Computed values

Formula; Symmetry; Method; Modulus of rigidity [GPa]; Modulus of elasticity [GPa]
tetragonal HfRuIrIn; P4₂/mmc; r2SCAN; 105; 271
monoclinic Ba₂Ti₆O₁₃; C2/m; r²SCAN+U+rVV10; 71; 183